DFT results

| Compound | Space group | Case | Theory | Remark | Result |
|---|---|---|---|---|---|
| Ga-Zn-O in the amorphous phase (Ga:Zn at. ratio 1:5) | - | Zn atom (neighbours O at 1.92, 1.97 and 2.01 Å; H at 1.63 Å; nearest metal Zn at 2.93 Å; 1.63 Å from the defect) at an O vacancy holding one H (charge -1; as H on metal; the missing O was bonded to 4 Zn; nearest metals Zn at 1.9 Å, Zn at 2.0 Å, Zn at 2.1 Å, Zn at 2.2 Å and Zn at 3.4 Å) | r2SCAN ΔSCF | not checked against measurements; a learned potential made the glass; it may ionize in a larger cell; metals trap two of the electrons, and in HSE06 such forms are almost never as stable as charge +1; without the cell's charged background, about 0.2 eV higher per unit of positive charge | Zn 2p core-level binding energy shift relative to the Zn average in the defect-free film -0.22 eV |
| VC | Fm-3m | under uniaxial tension along [111], all other stress components relaxed | PBEsol | not checked against measurements; in r2SCAN an instability sets in before the peak | engineering strain at the peak of the tensile stress–strain curve 35 % |
| non-defective Si-N bond near the Si3N4-on-Al0.25Ga0.75N interface (polar faces) | - | 1.1 Å into the amorphous Si3N4 from interface 2, the N face, (000-1), of Al0.25Ga0.75N against Si3N4, total charge 0, reaction: Si-N + H2O → Si-OH + H-N | RPBE | one path at one site in one model; the bonds that change differ from those named; an end point may not be fully relaxed; may include a change elsewhere in the stack; more than one step, with one saddle converged; not checked against measurements | relative energy of the transition state (zero: separated neutral site and H2O gas molecule) 2.74 eV |
| near-interface V_Si under pseudomorphic Ge on the (001) face of Si | - | 2.1 Å into the Si from interface 1, Si coordination 4 | r2SCAN | one site in one model; one charge is only metastable; the defect moves or rebonds away from this site; a nearby site is lower; a lower state of another sort isn't counted; the same calculation in HSE06 missed its lab check | thermodynamic transition level ε(0/-1) relative to the Ge valence band maximum -0.92 eV |
| In-Ga-O in the amorphous phase (In:Ga at. ratio 1:5) | - | Ga atom (neighbours O at 1.81, 1.82, 1.89 and 1.93 Å; nearest metal Ga at 2.79 Å; 2.06 Å from the defect) at an O vacancy (charge +2; the missing O was bonded to 3 Ga; nearest metals Ga at 1.7 Å, Ga at 2.1 Å, Ga at 2.2 Å, Ga at 2.5 Å and Ga at 3.3 Å) | r2SCAN ΔSCF | not checked against measurements; a learned potential made the glass; without the cell's charged background, about 0.2 eV higher per unit of positive charge | Ga 2p core-level binding energy shift relative to the Ga average in the defect-free film 0.50 eV |
| bixbyite In2O3 | Ia-3 | Te on O's site, net spin 0 μB at charge +6 and 1 μB at charge +5, in a metastable form at charge +6 | HSE06 | it has rearranged away from the named sites; a lower state was found; one charge is never the lowest (negative U); an unsure charge correction; one vibration describes it poorly; from an extrapolated curve; such values missed their lab check | Huang-Rhys parameter for charge state +5, from the relaxed geometry of charge state +6 72 |
| W(110) bearing 0.9 terrace F per nm² | - | etch step *WOF2 + *F → WOF3(g) (the W is an adatom, and takes F from the terrace), A = 1.13 nm² per surface cell | rev-vdW-DF2//r2SCAN+rVV10 | not checked against measurements; the open-shell product is less sure | E_rxn to the isolated products 4.43 eV; energy of the desorbed gaseous product relative to its adsorbed state 4.09 eV; product desorption energy from the most stable adsorption geometry found 4.55 eV |
| In-Ga-O in the amorphous phase (In:Ga at. ratio 1:2) | - | O atom (bonded to 2 In and 1 Ga; 2.52 Å from the defect) at an O vacancy with two H 3.5 and 4.1 Å away (charge 0; as two H on metals; the missing O was bonded to 1 In and 2 Ga; the metals nearest to the vacant site are Ga at 2.0 Å, In at 2.0 Å, Ga at 2.3 Å, In at 3.0 Å and In at 3.5 Å) | r2SCAN | such values missed their lab check; a learned potential made the glass | C_Q(¹⁷O) 4.96 MHz; quadrupolar asymmetry parameter ηQ 0.32 |
| zincblende BP | F-43m | substitutional Li on the B site (LiB) | r2SCAN with HSE06 band edges | - | upper limit of the stable charge-state range 1 e; lowest stable charge state -2 e |
| HfSiO4 | I41/amd | substitutional F on the O site adjacent to substitutional Ti on the Hf site (FO–TiHf), charge 0, spin 1/2, about Cs symmetry, nucleus: O with 1 Si at 1.63 Å, 1 Ti at 2.20 Å and 1 Hf at 2.21 Å, 2.2 Å from the atom with the most spin | HSE06 | - | ¹⁷O HFC principal value Aii (lowest in magnitude) 2.53 MHz; principal component of A(¹⁷O) with the second-largest magnitude 4.51 MHz; principal component of A(¹⁷O) with the largest absolute value 5.65 MHz; core-polarization contribution to the ¹⁷O isotropic hyperfine coupling constant -0.16 MHz |
| AlN(10-10) slab with each top Al terminated by a single NH2 and each top N by a single H | - | surface N atom (bonded to 3 H and Al; donating an H bond to N, donating an H bond to O; 0.1 Å above the adsorbate-free surface's top heavy atom) beside reacted acetylacetone (enol) (split into C5H7O2 (with no bond to the surface) and H (on N)), surface concentration Γ = 1.08 nm⁻² | r2SCAN+rVV10 | other products may be lower | shortest N–H bond 1.02 Å; d_max(N–H) 1.04 Å; r(N-Al) 1.92 Å; H···N distance of the donated hydrogen bond 1.94 Å; H···O distance of the donated hydrogen bond 1.82 Å |
| polar Pca2₁ phase of ZrO2 with 12.5 cat.% Eu and compensating vacancies on 3.12% of O sites | - | zero external stress, one Zr28Eu4O62 SQS supercell, one domain, index 1 for the long axis and 3 for the polar axis, pointing along P relative to fluorite | PBEsol | not checked against measurements; a more distorted form of the stress-free polar phase is lower | second-order elastic constant C11 319 GPa; second-order elastic constant C22 346 GPa; second-order elastic constant C33 360 GPa; second-order elastic constant C23 132 GPa; second-order elastic constant C13 119 GPa; second-order elastic constant C12 137 GPa |